{"formula": "YMgB", "sg": "Cmcm", "xc": "r²SCAN", "resistivity times mean free path along worst axis [×10⁻¹⁶ Ω m²]": 21.3}
{"formula": "BaHf4Se8", "sg": "R-3m", "xc": "r2SCAN+rVV10", "resistivity times mean free path along worst axis [×10⁻¹⁶ Ω m²]": 412}
{"formula": "RhPt3B", "sg": "Immm", "xc": "r²SCAN", "resistivity times mean free path along worst axis [×10⁻¹⁶ Ω m²]": 8.91}
{"formula": "V2NiIr9", "sg": "P4/mmm", "xc": "r²SCAN", "resistivity times mean free path along worst axis [×10⁻¹⁶ Ω m²]": 16.5}
{"formula": "Ta6Si5", "sg": "Ibam", "xc": "r²SCAN", "resistivity times mean free path along worst axis [×10⁻¹⁶ Ω m²]": 33.4}
{"formula": "Ti8In", "sg": "I4/mmm", "xc": "r²SCAN", "resistivity times mean free path along worst axis [×10⁻¹⁶ Ω m²]": 23.9}
{"formula": "PtAg2Au", "sg": "C2/m", "xc": "r²SCAN", "resistivity times mean free path along worst axis [×10⁻¹⁶ Ω m²]": 12.0}
{"formula": "Nb5RuIr4", "sg": "P4/mmm", "xc": "r²SCAN", "resistivity times mean free path along worst axis [×10⁻¹⁶ Ω m²]": 10.4}
{"formula": "TiNi3-type ThPd3", "sg": "P63/mmc", "xc": "r²SCAN", "resistivity times mean free path along worst axis [×10⁻¹⁶ Ω m²]": 34.3}
{"formula": "FeCo5", "sg": "P-3m1", "xc": "r²SCAN", "resistivity times mean free path along worst axis [×10⁻¹⁶ Ω m²]": 7.25, "spin polarisation of current [%]": 58}
{"formula": "YAl", "sg": "Cmcm", "xc": "r²SCAN", "resistivity times mean free path along worst axis [×10⁻¹⁶ Ω m²]": 44.6}
{"formula": "LaNi2Ga5", "sg": "Immm", "xc": "r²SCAN", "resistivity times mean free path along worst axis [×10⁻¹⁶ Ω m²]": 19.1}
{"formula": "SrAu2Ga2Sn", "sg": "P-3m1", "xc": "r²SCAN", "resistivity times mean free path along worst axis [×10⁻¹⁶ Ω m²]": 34.8}
{"formula": "ScMg4Zn5", "sg": "P4/mmm", "xc": "r²SCAN", "resistivity times mean free path along worst axis [×10⁻¹⁶ Ω m²]": 12.9, "spin polarisation of current [%]": -8}
{"formula": "Zr2FeGa8", "sg": "P4/mmm", "xc": "r²SCAN", "resistivity times mean free path along worst axis [×10⁻¹⁶ Ω m²]": 17.5}
{"formula": "Ag6SbO6", "sg": "P-31c", "xc": "r²SCAN", "resistivity times mean free path along worst axis [×10⁻¹⁶ Ω m²]": 78.7, "spin polarisation of current [%]": -95}
{"formula": "Ba2CuGe2Si", "sg": "Fmmm", "xc": "r²SCAN", "resistivity times mean free path along worst axis [×10⁻¹⁶ Ω m²]": 142}
{"formula": "Ag3Cd4", "sg": "Immm", "xc": "r²SCAN", "resistivity times mean free path along worst axis [×10⁻¹⁶ Ω m²]": 10.5}
{"formula": "AcPaPt2Ge2", "sg": "P-3m1", "xc": "r²SCAN", "resistivity times mean free path along worst axis [×10⁻¹⁶ Ω m²]": 436}
{"formula": "Mn4AuSiC2", "sg": "P-6m2", "xc": "r²SCAN", "resistivity times mean free path along worst axis [×10⁻¹⁶ Ω m²]": 52.2}
{"formula": "La12MgNi5", "sg": "Immm", "xc": "r²SCAN", "resistivity times mean free path along worst axis [×10⁻¹⁶ Ω m²]": 35.8}
{"formula": "Zr4Pd2In5", "sg": "P2/m", "xc": "r²SCAN", "resistivity times mean free path along worst axis [×10⁻¹⁶ Ω m²]": 46.7}
{"formula": "TiTa6Mo5", "sg": "Cmmm", "xc": "r²SCAN", "resistivity times mean free path along worst axis [×10⁻¹⁶ Ω m²]": 11.2, "spin polarisation of current [%]": 3}
{"formula": "Pt2GaSn", "sg": "Pnma", "xc": "r²SCAN", "resistivity times mean free path along worst axis [×10⁻¹⁶ Ω m²]": 15.9}